formula	space group	case	theory	remark	smallest fluorine–fluorine separation at maximum stress between atoms that were neighbours at zero strain [angstrom]	max. F-F interatomic distance at max. stress (zero-strain neighbor list) [angstrom]	min. Sr-F distance at max. stress (neighbors defined at zero strain) [angstrom]	maximum Sr–F bond length at peak stress (bonds as defined in the unstrained crystal) [angstrom]
cubic strontium fluoride	Fm-3m, no. 225	CaF2-type, under pure shear stress on (001) along [110]	DFT-r2SCAN	past the first instability in r2SCAN	2.75	3.32	2.37	2.83